the reaction CHCHCCH* → CHCHCC* + H* on Ru(10-15) | rev-vdW-DF2 (remark: this method missed its lab check) | activation barrier relative to the adsorbed reactant 0.51 eV
reaction MoCp(CO)* → Mo(Cp)* + CO* on Mo(111) | rev-vdW-DF2 (remark: this method missed its lab check) | activation barrier relative to the adsorbed reactant 0.12 eV